First-principles data

- amorphous InGaZnO4 of low density (4.75 g/cm³), O atom (bonded to 1 In and 2 Zn; 3.21 Å from the defect) at an O vacancy (charge 0; the missing O was bonded to 3 In; nearest metals In at 1.9 Å, In at 2.0 Å, In at 3.0 Å, Zn at 3.3 Å and In at 3.6 Å): r²SCAN (remark: not checked against measurements; a learned potential made the glass; with the core hole its sign may differ) initial-state chemical shift of the O 1s binding energy from its mean in the defect-free film -0.33 eV, initial-state O 1s core-level binding energy shift relative to the same atom in the defect-free structure -0.10 eV